{"compound": "amorphous oxide with a metal composition of In:Ga:Zn = 4:2:3", "system": "O atom (bonded to 2 In and 1 Ga; 3.11 Å from the defect) at an O vacancy holding one H (charge +1; as H on metal; the missing O was bonded to 1 In, 1 Ga and 1 Zn; nearest metals Ga at 1.9 Å, Zn at 2.3 Å, In at 2.6 Å, Zn at 3.0 Å and In at 3.5 Å)", "method": "r²SCAN", "remark": "not checked against measurements; a learned potential made the glass; without the cell's charged background, about 0.2 eV higher per unit of positive charge; with the core hole its sign may differ", "O 1s binding energy shift without final-state effects, relative to the O average in the defect-free film [eV]": 0.29, "O 1s binding energy shift in the initial-state approximation, relative to the same atom without the defect [eV]": 0.11}
{"compound": "amorphous oxide with a metal composition of In:Ga:Zn = 1:4:1", "system": "O atom (bonded to 3 Ga; to 3 Ga and 1 Zn without the defect; 3.98 Å from the defect) at an O vacancy holding one H (charge -1; as H on metal; the missing O was bonded to 3 Ga; nearest metals Ga at 1.8 Å, Ga at 2.0 Å, Ga at 2.3 Å, In at 2.8 Å and Ga at 2.9 Å)", "method": "r²SCAN", "remark": "not checked against measurements; a learned potential made the glass; metals trap two of the electrons, and in HSE06 such forms are almost never as stable as charge +1; includes a lasting rearrangement of the glass; without the cell's charged background, about 0.2 eV higher per unit of positive charge; with the core hole its sign may differ", "O 1s binding energy shift without final-state effects, relative to the O average in the defect-free film [eV]": 0.36, "O 1s binding energy shift in the initial-state approximation, relative to the same atom without the defect [eV]": -0.38}
{"compound": "amorphous In-Ga-Zn oxide (In:Ga:Zn = 1:3:6)", "system": "O atom (bonded to 1 In, 1 Ga and 2 Zn; 3.28 Å from the defect) at an O vacancy (charge +2; the missing O was bonded to 1 In and 3 Zn; nearest metals Zn at 2.2 Å, In at 2.4 Å, Zn at 2.8 Å, Ga at 3.0 Å and Zn at 3.0 Å)", "method": "r²SCAN", "remark": "not checked against measurements; a learned potential made the glass; without the cell's charged background, about 0.2 eV higher per unit of positive charge; with the core hole its sign may differ", "O 1s binding energy shift without final-state effects, relative to the O average in the defect-free film [eV]": 0.56, "O 1s binding energy shift in the initial-state approximation, relative to the same atom without the defect [eV]": 0.04}
{"compound": "amorphous oxide with a metal composition of In:Ga:Zn = 10:1:1", "system": "O atom (bonded to 2 In and 1 Ga; 3.95 Å from the defect) at interstitial H (charge -1; as a hydroxyl; nearest metals Zn at 2.5 Å, In at 2.6 Å, In at 2.7 Å, In at 3.4 Å and In at 3.6 Å)", "method": "r²SCAN", "remark": "not checked against measurements; a learned potential made the glass; it may ionize in a larger cell; metals trap two of the electrons, and in HSE06 such forms are almost never as stable as charge +1; includes a lasting rearrangement of the glass; without the cell's charged background, about 0.2 eV higher per unit of positive charge; with the core hole its sign may differ", "O 1s binding energy shift without final-state effects, relative to the O average in the defect-free film [eV]": 0.30, "O 1s binding energy shift in the initial-state approximation, relative to the same atom without the defect [eV]": 0.14}
{"compound": "amorphous oxide with a metal composition of In:Ga:Zn = 1:3:2", "system": "O atom (bonded to 3 Ga and 1 Zn; 3.43 Å from the defect) at an O vacancy holding one H (charge +1; as H on metal; the missing O was bonded to 2 Ga and 1 Zn; nearest metals Ga at 1.7 Å, Zn at 1.9 Å, Ga at 2.1 Å, Ga at 2.9 Å and In at 3.5 Å)", "method": "r²SCAN", "remark": "not checked against measurements; a learned potential made the glass; without the cell's charged background, about 0.2 eV higher per unit of positive charge; with the core hole its sign may differ", "O 1s binding energy shift without final-state effects, relative to the O average in the defect-free film [eV]": 0.25, "O 1s binding energy shift in the initial-state approximation, relative to the same atom without the defect [eV]": 0.06}
{"compound": "reduced-density amorphous InGaZnO4 (ρ = 5.53 g cm⁻³)", "system": "O atom (bonded to 3 In; 3.77 Å from the defect) at an O vacancy (charge +2; the missing O was bonded to 2 Ga and 3 Zn; nearest metals Zn at 2.1 Å, Ga at 2.2 Å, Zn at 2.4 Å, Zn at 2.4 Å and Ga at 2.8 Å)", "method": "r²SCAN", "remark": "not checked against measurements; a learned potential made the glass; includes a lasting rearrangement of the glass; without the cell's charged background, about 0.2 eV higher per unit of positive charge; with the core hole its sign may differ", "O 1s binding energy shift without final-state effects, relative to the O average in the defect-free film [eV]": 0.09, "O 1s binding energy shift in the initial-state approximation, relative to the same atom without the defect [eV]": 0.07}
{"compound": "amorphous oxide with a metal composition of In:Ga:Zn = 1:1:2", "system": "O atom (bonded to 2 In and 1 Zn; 3.23 Å from the defect) at an O vacancy holding one H (charge +1; as H on metal; the missing O was bonded to 1 In and 2 Zn; nearest metals Zn at 1.8 Å, Zn at 1.9 Å, In at 2.8 Å, Zn at 2.8 Å and Zn at 3.3 Å)", "method": "r²SCAN", "remark": "not checked against measurements; a learned potential made the glass; without the cell's charged background, about 0.2 eV higher per unit of positive charge; with the core hole its sign may differ", "O 1s binding energy shift without final-state effects, relative to the O average in the defect-free film [eV]": -0.08, "O 1s binding energy shift in the initial-state approximation, relative to the same atom without the defect [eV]": 0.36}
{"compound": "amorphous oxide with a metal composition of In:Ga:Zn = 2:1:3", "system": "O atom (bonded to 1 In and 3 Zn; 2.83 Å from the defect) at an O vacancy (charge 0; the missing O was bonded to 2 In and 1 Zn; nearest metals Zn at 1.7 Å, In at 1.9 Å, In at 2.1 Å, In at 3.3 Å and Zn at 3.5 Å)", "method": "r²SCAN", "remark": "not checked against measurements; a learned potential made the glass; it may ionize in a larger cell; with the core hole its sign may differ", "O 1s binding energy shift without final-state effects, relative to the O average in the defect-free film [eV]": 0.64, "O 1s binding energy shift in the initial-state approximation, relative to the same atom without the defect [eV]": 0.07}
{"compound": "In-Ga-O in the amorphous phase (In:Ga at. ratio 3:1)", "system": "O atom (bonded to 4 In; 3.26 Å from the defect) at an O vacancy (charge 0; the missing O was bonded to 2 In and 1 Ga; nearest metals Ga at 1.6 Å, In at 2.0 Å, In at 2.2 Å, Ga at 3.0 Å and In at 3.5 Å)", "method": "r²SCAN", "remark": "not checked against measurements; a learned potential made the glass; with the core hole its sign may differ", "O 1s binding energy shift without final-state effects, relative to the O average in the defect-free film [eV]": 0.43, "O 1s binding energy shift in the initial-state approximation, relative to the same atom without the defect [eV]": 0.09}
{"compound": "amorphous oxide with a metal composition of In:Ga:Zn = 4:1:1", "system": "O atom (bonded to 3 In and 1 Zn; 2.56 Å from the defect) at an O vacancy holding one H (charge -1; as H on metal; the missing O was bonded to 3 In and 1 Ga; nearest metals In at 1.6 Å, In at 1.7 Å, In at 2.5 Å, In at 3.3 Å and In at 3.4 Å)", "method": "r²SCAN", "remark": "not checked against measurements; a learned potential made the glass; it may ionize in a larger cell; metals trap two of the electrons, and in HSE06 such forms are almost never as stable as charge +1; without the cell's charged background, about 0.2 eV higher per unit of positive charge; with the core hole its sign may differ", "O 1s binding energy shift without final-state effects, relative to the O average in the defect-free film [eV]": -0.69, "O 1s binding energy shift in the initial-state approximation, relative to the same atom without the defect [eV]": -0.59}
{"compound": "amorphous oxide with a metal composition of In:Ga:Zn = 1:1:4", "system": "O atom (bonded to 1 In and 3 Zn; 2.93 Å from the defect) at an O vacancy holding one H (charge +1; as H on metal; the missing O was bonded to 1 In, 1 Ga and 1 Zn; nearest metals In at 1.8 Å, Zn at 2.5 Å, Ga at 2.6 Å, In at 3.2 Å and Zn at 3.4 Å)", "method": "r²SCAN", "remark": "not checked against measurements; a learned potential made the glass; without the cell's charged background, about 0.2 eV higher per unit of positive charge; with the core hole its sign may differ", "O 1s binding energy shift without final-state effects, relative to the O average in the defect-free film [eV]": -0.06, "O 1s binding energy shift in the initial-state approximation, relative to the same atom without the defect [eV]": -0.06}
{"compound": "amorphous form of Ga2O3", "system": "O atom (bonded to 3 Ga; 1.89 Å from the defect) at an O vacancy (charge 0; the missing O was bonded to 3 Ga; nearest metals Ga at 1.3 Å, Ga at 1.8 Å, Ga at 1.9 Å, Ga at 3.2 Å and Ga at 3.4 Å)", "method": "r²SCAN", "remark": "not checked against measurements; a learned potential made the glass; includes a lasting rearrangement of the glass; with the core hole its sign may differ", "O 1s binding energy shift without final-state effects, relative to the O average in the defect-free film [eV]": 0.07, "O 1s binding energy shift in the initial-state approximation, relative to the same atom without the defect [eV]": 0.23}
{"compound": "amorphous Ga-Zn oxide (Ga:Zn = 1:2)", "system": "O atom (bonded to 2 Ga and 1 Zn; 3.11 Å from the defect) at interstitial H (charge -1; as H on metal; nearest metals Zn at 1.6 Å, Zn at 1.7 Å, Zn at 2.9 Å, Ga at 3.0 Å and Zn at 3.2 Å)", "method": "r²SCAN", "remark": "not checked against measurements; a learned potential made the glass; usually not the lowest form at this charge; without the cell's charged background, about 0.2 eV higher per unit of positive charge; with the core hole its sign may differ", "O 1s binding energy shift without final-state effects, relative to the O average in the defect-free film [eV]": -0.23, "O 1s binding energy shift in the initial-state approximation, relative to the same atom without the defect [eV]": 0.08}
{"compound": "amorphous oxide with a metal composition of In:Ga:Zn = 2:2:1", "system": "O atom (bonded to 2 In, 1 Ga and 1 Zn; 3.43 Å from the defect) at interstitial H (charge +1; as a hydroxyl; nearest metals Ga at 2.4 Å, In at 2.5 Å, Zn at 2.8 Å, Ga at 2.9 Å and In at 3.4 Å)", "method": "r²SCAN", "remark": "not checked against measurements; a learned potential made the glass; without the cell's charged background, about 0.2 eV higher per unit of positive charge; with the core hole its sign may differ", "O 1s binding energy shift without final-state effects, relative to the O average in the defect-free film [eV]": 0.30, "O 1s binding energy shift in the initial-state approximation, relative to the same atom without the defect [eV]": 0.13}
{"compound": "Ga-Zn-O in the amorphous phase (Ga:Zn at. ratio 2:1)", "system": "O atom (bonded to 1 Ga and 2 Zn; 3.52 Å from the defect) at an O vacancy holding one H (charge -1; as H on metal; the missing O was bonded to 2 Ga and 2 Zn; nearest metals Ga at 1.1 Å, Ga at 1.7 Å, Zn at 2.5 Å, Ga at 3.2 Å and Zn at 3.4 Å)", "method": "r²SCAN", "remark": "not checked against measurements; a learned potential made the glass; metals trap two of the electrons, and in HSE06 such forms are almost never as stable as charge +1; includes a lasting rearrangement of the glass; without the cell's charged background, about 0.2 eV higher per unit of positive charge; with the core hole its sign may differ", "O 1s binding energy shift without final-state effects, relative to the O average in the defect-free film [eV]": 0.20, "O 1s binding energy shift in the initial-state approximation, relative to the same atom without the defect [eV]": 0.20}
{"compound": "amorphous oxide with a metal composition of In:Ga:Zn = 3:1:2", "system": "O atom (neighbours Zn at 1.98 Å (which has 4 O), Ga at 2.01 Å (5 O), In at 2.14 Å (5 O), In at 2.37 Å (4 O); 2.31 Å from the defect) at an O vacancy holding one H (charge -1; as H on metal; the missing O was bonded to 2 In and 2 Zn; nearest metals In at 1.3 Å, In at 1.7 Å, In at 2.8 Å, Zn at 3.8 Å and Ga at 3.8 Å)", "method": "r²SCAN", "remark": "not checked against measurements; a learned potential made the glass; metals trap two of the electrons, and in HSE06 such forms are almost never as stable as charge +1; without the cell's charged background, about 0.2 eV higher per unit of positive charge; with the core hole its sign may differ", "O 1s binding energy shift without final-state effects, relative to the O average in the defect-free film [eV]": -0.65, "O 1s binding energy shift in the initial-state approximation, relative to the same atom without the defect [eV]": -0.63}
{"compound": "amorphous oxide with a metal composition of In:Ga:Zn = 5:1:3", "system": "O atom (bonded to 1 In and 3 Zn; 3.04 Å from the defect) at an O vacancy (charge 0; the missing O was bonded to 2 In, 1 Ga and 1 Zn; nearest metals Ga at 1.8 Å, In at 2.1 Å, In at 2.1 Å, Zn at 2.5 Å and Ga at 3.5 Å)", "method": "r²SCAN", "remark": "not checked against measurements; a learned potential made the glass; with the core hole its sign may differ", "O 1s binding energy shift without final-state effects, relative to the O average in the defect-free film [eV]": -0.04, "O 1s binding energy shift in the initial-state approximation, relative to the same atom without the defect [eV]": 0.23}
{"compound": "In-Ga-O in the amorphous phase (In:Ga at. ratio 1:1)", "system": "O atom (bonded to 1 In and 2 Ga; 2.96 Å from the defect) at an O vacancy (charge +2; the missing O was bonded to 2 In and 1 Ga; nearest metals In at 2.2 Å, In at 2.2 Å, Ga at 2.3 Å, Ga at 3.5 Å and Ga at 3.5 Å)", "method": "r²SCAN", "remark": "not checked against measurements; a learned potential made the glass; without the cell's charged background, about 0.2 eV higher per unit of positive charge; with the core hole its sign may differ", "O 1s binding energy shift without final-state effects, relative to the O average in the defect-free film [eV]": 0.06, "O 1s binding energy shift in the initial-state approximation, relative to the same atom without the defect [eV]": 0.42}
{"compound": "amorphous In-Ga-Zn oxide (In:Ga:Zn = 2:1:2)", "system": "O atom (bonded to 2 In, 1 Ga and 1 Zn; 3.04 Å from the defect) at interstitial H (charge -1; as a hydroxyl; nearest metals Zn at 2.4 Å, In at 2.5 Å, Zn at 2.7 Å, Zn at 2.7 Å and In at 2.9 Å)", "method": "r²SCAN", "remark": "not checked against measurements; a learned potential made the glass; metals trap two of the electrons, and in HSE06 such forms are almost never as stable as charge +1; includes a lasting rearrangement of the glass; without the cell's charged background, about 0.2 eV higher per unit of positive charge; with the core hole its sign may differ", "O 1s binding energy shift without final-state effects, relative to the O average in the defect-free film [eV]": 0.15, "O 1s binding energy shift in the initial-state approximation, relative to the same atom without the defect [eV]": 0.34}
{"compound": "amorphous oxide with a metal composition of In:Ga:Zn = 3:1:1", "system": "O atom (bonded to 3 In and 1 Ga; 3.31 Å from the defect) at interstitial H (charge -1; as H on metal; nearest metals Ga at 1.6 Å, Ga at 2.1 Å, Ga at 3.1 Å, In at 3.2 Å and In at 3.2 Å)", "method": "r²SCAN", "remark": "not checked against measurements; a learned potential made the glass; usually not the lowest form at this charge; without the cell's charged background, about 0.2 eV higher per unit of positive charge; with the core hole its sign may differ", "O 1s binding energy shift without final-state effects, relative to the O average in the defect-free film [eV]": -0.10, "O 1s binding energy shift in the initial-state approximation, relative to the same atom without the defect [eV]": -0.13}
{"compound": "amorphous In-Ga oxide (In:Ga = 1:2)", "system": "O atom (bonded to 2 In and 1 Ga; to 2 In and 2 Ga without the defect; 2.84 Å from the defect) at an O vacancy holding two H (charge 0; as two H on metals; the missing O was bonded to 1 In and 2 Ga; nearest metals Ga at 1.9 Å, In at 2.4 Å, In at 3.1 Å, Ga at 3.3 Å and Ga at 3.4 Å)", "method": "r²SCAN", "remark": "not checked against measurements; a learned potential made the glass; includes a lasting rearrangement of the glass; with the core hole its sign may differ", "O 1s binding energy shift without final-state effects, relative to the O average in the defect-free film [eV]": -0.25, "O 1s binding energy shift in the initial-state approximation, relative to the same atom without the defect [eV]": -0.26}
{"compound": "amorphous oxide with a metal composition of In:Ga:Zn = 2:1:1", "system": "O atom (bonded to 3 In and 1 Zn; 3.89 Å from the defect) at interstitial H (charge -1; as a hydroxyl; nearest metals Ga at 2.4 Å, Zn at 2.5 Å, In at 2.6 Å, Zn at 2.7 Å and Ga at 3.1 Å)", "method": "r²SCAN", "remark": "not checked against measurements; a learned potential made the glass; metals trap two of the electrons, and in HSE06 such forms are almost never as stable as charge +1; includes a lasting rearrangement of the glass; without the cell's charged background, about 0.2 eV higher per unit of positive charge; with the core hole its sign may differ", "O 1s binding energy shift without final-state effects, relative to the O average in the defect-free film [eV]": -0.17, "O 1s binding energy shift in the initial-state approximation, relative to the same atom without the defect [eV]": -0.11}
{"compound": "amorphous oxide with a metal composition of In:Ga:Zn = 5:1:6", "system": "O atom (bonded to 1 In and 3 Zn; 2.68 Å from the defect) at an O vacancy holding two H (charge +2; as one H on metal and a hydroxyl; the missing O was bonded to 1 In and 3 Zn; nearest metals Zn at 1.8 Å, In at 2.0 Å, Zn at 2.4 Å, Zn at 2.4 Å and In at 3.6 Å)", "method": "r²SCAN", "remark": "not checked against measurements; a learned potential made the glass; includes a lasting rearrangement of the glass; without the cell's charged background, about 0.2 eV higher per unit of positive charge; with the core hole its sign may differ", "O 1s binding energy shift without final-state effects, relative to the O average in the defect-free film [eV]": 0.16, "O 1s binding energy shift in the initial-state approximation, relative to the same atom without the defect [eV]": -0.15}
{"compound": "amorphous In-Ga-Zn oxide (In:Ga:Zn = 1:2:1)", "system": "O atom (bonded to 1 In, 1 Ga and 2 Zn; 2.63 Å from the defect) at interstitial H (charge -1; as H on metal; nearest metals Zn at 1.6 Å, In at 2.2 Å, Ga at 2.2 Å, Ga at 3.3 Å and Zn at 3.6 Å)", "method": "r²SCAN", "remark": "not checked against measurements; a learned potential made the glass; usually not the lowest form at this charge; includes a lasting rearrangement of the glass; without the cell's charged background, about 0.2 eV higher per unit of positive charge; with the core hole its sign may differ", "O 1s binding energy shift without final-state effects, relative to the O average in the defect-free film [eV]": -0.13, "O 1s binding energy shift in the initial-state approximation, relative to the same atom without the defect [eV]": -0.09}